At the r2SCAN molecular dynamics level, the recoil ejection of HfF from the surface of hydroxylated monoclinic HfO2(001), with 7.6 bridging OH per nm², then modified (added HF: 0.9 per nm²) (kick along the outward normal to the group HfF as a whole, which has 6 Hf-O bonds to the surface and whose Hf lies 1.90 Å below the highest atom, 1.06 nm² cell at 0 K, one trajectory after a recoil of 18.02 eV, the departing fragment being the kicked atoms with any ligands that hung on them, less any that have broken away) (remark: may be off, as the trajectory didn't conserve energy well) shows a kinetic energy of the leaving fragment in the normal direction, t = 13.3 fs of 16.30 eV, a kinetic energy of the leaving fragment in the normal direction, t = 25.3 fs of 14.02 eV, a kinetic energy of the leaving fragment in the normal direction, t = 40.3 fs of 11.38 eV, a kinetic energy of the leaving fragment in the normal direction, t = 55.3 fs of 9.08 eV, a kinetic energy of the leaving fragment in the normal direction, t = 73.3 fs of 7.22 eV and a kinetic energy of the leaving fragment in the normal direction, t = 93.53 fs of 5.54 eV.
According to optB86b-vdW on r2SCAN geometries, Ge migration by the vacancy mechanism in MoP (P-6m2) (on Mo's site, paired with a vacancy of Mo) (remark: the same calculation in r2SCAN missed its lab check; a structure wasn't relaxed in its final electronic state; an upper bound) has an Ea for diffusion at constant cv of 3.51 eV.
At the DD-r2SCAN level, Mg on Si's site next to interstitial Na in alpha-quartz SiO2 (P3221) (in its lowest form at each charge) (remark: not checked against measurements) shows a lowest diagonal component of the elastic dipole tensor in its principal axes, for charge state -1 and a Fermi level at the valence band edge (positive if it swells the crystal) of 2.8 eV, a median eigenvalue of Pij for q = -1 and EF = Ev (positive = lattice expansion) of 4.8 eV and a largest principal value of the elastic dipole tensor in charge state -1 with the Fermi level at the VBM (positive for lattice expansion) of 14.2 eV.
At the r2SCAN meta-GGA level, B_Si substitutional defect at the coincidence-site interface of tetragonal-phase MoSi2(110) and N-terminated TiN(111) (substituting for Si 1.3 Å from the interface plane, one solute atom per 0.71 nm², matched at 4:9 surface cells, rotated by 0.1°, TiN strained by 0.9% and 0.6%) (remark: not checked against measurements; an idealized interface, with no sites tried inside the TiN) shows a segregation energy relative to a substitutional site in bulk MoSi2 (negative = favorable segregation) of -0.36 eV.
According to HSE06 hybrid DFT, Sr on Bi's site in rhombohedral Bi2Se3 (R-3m) (with the pure elements as reservoirs) (remark: not checked against measurements) has a ΔHf (EF = E_VBM + Eg/2) of -3.09 eV, a defect charge state q (EF at midgap) of -1 e and a formation energy (charge -1, Fermi level at VBM) of -2.67 eV.
According to DFT (PBEsol), the band of the antisymmetric Si-C stretch of CH3 bonded to Si (2 modes per cell) at the reacting site after the step C-H* + SiMe3(NMe2) → C-SiMe3* + HNMe2 on H-passivated diamond(111) with a single H on each top-layer C (0.9 nm² cell) (remark: the product may have lower forms) has an intensity-weighted mean harmonic frequency of 644 cm^-1.
At the RPBE level, Mn diffusion along the Σ27 (115)[1-10] symmetric tilt grain boundary in fcc Cu (remark: the same calculation in r2SCAN missed its lab check; may depend on the cell's width) shows an energy barrier for Mn interstitial or interstitialcy migration along [55-2] of 0.92 eV.
At the LAK on r2SCAN geometries level, an O atom (bonded to 3 In at 2.06 to 2.14 Å) in a-InGaZnO (In:Ga:Zn = 3:2:1) (defect-free, quenched sample 5) (remark: such values missed their lab check; a learned potential made the glass; the sign means little, as η is near 1) shows a ¹⁷O quadrupole coupling C_Q (eQV_zz/h) of -3.30 MHz.